Simulation summary

Within r2SCAN, Ag9Au7S8 (R-3m) is found to have a V/N of 20.6 Å³/atom.
Within r²SCAN+rVV10, SbTeBr (Pnma) is found to have a ΔH$_{f}$ of -0.38 eV/atom.
Within r2SCAN, orthorhombic KCN (Pmmn) is found to have a net magnetization of 0.00 μ_B/atom.
Al$_{2}$CuLi (P4/mmm) was studied in r2SCAN, where its net magnetization equals 0.00 μ_B/atom.
Within r²SCAN+rVV10, CdHgGeSe$_{4}$ (I$\bar{4}$) is found to have a density of 6.31 g/cm^3 and a cohesive energy (E$_{coh}$) of 2.84 eV/atom.
Ga$_{2}$PtYb (Cmcm) was studied in r²SCAN, from the Fermi surface, where its mean free-carrier plasma frequency ω$_{pl}$ equals 4.14 eV.
ReBe4Si (F-43m) was studied in PBEsol, where its phonon contribution to the resistivity at room temperature along the best-conducting axis equals 23.43 uOhm cm, its ratio of the largest to the smallest principal resistivity equals 1.00, its phonon-limited electrical resistivity at 77 K from the Ziman formula equals 2.06 uOhm cm, its temperature coefficient of the phonon-limited resistivity at room temperature equals 0.46 % per K, its Drude scattering time τ at room temperature equals 8.7 fs and its ħω_p (PBEsol) equals 4.90 eV.
Al$_{3}$AsS$_{3}$ (Pmm2) was studied in r2SCAN, where its net magnetization equals 0.00 μ_B/atom.